formula, method, remark, adsorption energy relative to the free atom (negative = bound) [eV]
"adsorbed Ni monomer on compressively strained Cu(100) (3%, biaxial)", RPBE, the same calculation in r2SCAN+rVV10 missed its lab check on metal adatoms, -2.954